First-principles data

Calculations on GaAsSe (space group R-3m) with r²SCAN+rVV10 yield a calculated density of 4.98 g/cm³, a formation energy ΔE_cp relative to the most competing phases of 52 meV atom⁻¹ and an atomization energy per atom of 3.36 eV atom⁻¹.
Calculations on the Sc-Ir-Pt compound Sc2IrPt (space group P4/mmm, no. 123) (spin-orbit: if heavy) with the Boltzmann equation for a metal (on r²SCAN's electron-phonon coupling, with PBEsol's spin-orbit correction) yield a resistivity due to phonon scattering at 300 K, calculated with the r2SCAN functional and any correction for spin-orbit interaction of 12.68 uOhm cm, an electrical resistivity due to phonon scattering at 300 K in the direction of highest conductivity (r²SCAN plus any spin-orbit coupling correction) of 7.58 uOhm cm, a maximum-to-minimum directional resistivity ratio from r2SCAN with any spin-orbit coupling correction of 2.52, a r2SCAN electron mean free path at 300 K, including any spin-orbit correction of 10.2 nm, an electron Drude lifetime τ_D at T = 300 K from r2SCAN, with spin–orbit correction if any of 12.5 fs and a r2SCAN square-wire resistivity ρ (w = 8 nm, T = 300 K, any SOC correction included) of 11.2 uOhm cm.
With r²SCAN+rVV10, we obtain for the (001) face of LiGaGe2Si5As2 (space group P1, no. 1) a surface energy γ of 0.57 J/m².
Calculations on Li3BC2 (space group C2/m, no. 12) with r2SCAN yield a difference in reflectivity between polarization directions at a wavelength of 633 nm of 77 points.
With r²SCAN+rVV10, we obtain for NaAsS2 (space group Cc, no. 9) a magnetic moment per atom of 0.00 μ_B/atom.
Calculations on Au7InGa3Rh3O14 (space group P63, no. 173) with r2SCAN yield a K_0 of 174 GPa.
With r2SCAN, we obtain for the (001) face of copper mercury titanium selenide (Cu2HgTiSe4) (space group P-42m, no. 111) a surface energy γ of 0.49 J/m².
With r2SCAN, we obtain for Cu2InAlSe3S (space group P1) a magnetic moment per atom of 0.00 μ_B/atom.
With HSE06, we obtain for sodium calcium phosphide (Na4CaP14) (space group R-3, no. 148) a computed minimum vertical gap between the valence and conduction bands of 2.52 eV, a calculated density of 1.84 g/cm³ and a formation energy ΔE_cp relative to the most competing phases of 60 meV atom⁻¹.
With vdW-DF-cx, we obtain for MgSb2Te4 (space group R-3m, no. 166) a magnetic moment per atom of 0.00 μ_B/atom.
Calculations on lithium uranium oxide (Li4UO5) (space group I4/m, no. 87) with r2SCAN yield a K_0 of 87 GPa.
With r²SCAN+U, we obtain for iron gold rhodium oxide (FeAu2RhO4) (space group P2/m, no. 10) a K_0 of 174 GPa.
Calculations on Ag3NiCoMnO6 (space group C2, no. 5) with r²SCAN+U yield a volume per atom of 11.5 Å3/atom.
Experimentally, TiS3 (P21/m) has a band gap of 1.3 eV. Calculations on TiS3 (space group P21/m) with r²SCAN+rVV10 yield a computed band-gap energy of 0.48 eV.
With r2SCAN, we obtain for lithium palladium telluride (LiPd2Te) (space group Fm-3m, no. 225) a heat of formation of -0.51 eV atom⁻¹.
With r²SCAN+rVV10, we obtain for ZnGa3Ge2Te2 (space group C2, no. 5) a shear modulus of elasticity of 21 GPa and a Young's modulus of 55 GPa.
Calculations on the Y-Au-Al compound YAu2Al2 (space group P4/nmm, no. 129) (spin-orbit: if heavy) with Eliashberg theory (on r²SCAN's linear response, with PBEsol's spin-orbit correction) yield an intrinsic coherence length ξ_0 (r²SCAN, SOC-corrected where applicable) of 1419 nm and a λ⟨ω²⟩ (r2SCAN, with any SOC correction) of 140 meV².
With r2SCAN, we obtain for the Co-Ni-Pt compound Co2NiPt (space group Cmcm, no. 63) a K_0 of 227 GPa.
With r2SCAN, we obtain for LuBiCl6 (space group Amm2) a K_0 of 21 GPa.
With r²SCAN+rVV10, we obtain for mercury cadmium beryllium telluride (HgCd2BeTe4) (space group Pmn21, no. 31) a shear modulus of elasticity of 18 GPa and a Young's modulus of 47 GPa.
Calculations on Na2AgPO4 (space group Pmn21, no. 31) with HSE06 yield a computed band-gap energy of 3.75 eV.
Calculations on zirconium nitride (Zr2N) (space group R-3m, no. 166) with rev-vdW-DF2 yield a calculated density of 6.73 g/cm³, a formation energy ΔE_cp relative to the most competing phases of 70 meV atom⁻¹ and a DOS at the Fermi level of 0.75 per eV per atom.
With r²SCAN+rVV10, we obtain for Hg2Mo2As3PSe4 (space group Pm, no. 6) a volume per atom of 22.8 Å3/atom.
With HSE06 with spin-orbit coupling, we obtain for bismuth orthoborate (space group Cc, no. 9) a coefficient of the k-linear term in the conduction-band-edge spin splitting calculated with HSE06 of 0.78 eV Å, a HSE06-calculated overall uniaxial share of spin polarisation at the conduction band edge of 89 %, a HSE06+SOC band gap indirectness (E_dir − E_g) of 0.15 eV, a HSE06-calculated overall uniaxial share of spin polarisation at the valence band edge of 50 %, a valley splitting energy at the top of the valence band with the HSE06 hybrid functional of 0.000 meV and a relative weight of the Rashba component in the HSE06 conduction-band-edge spin texture of 80 %.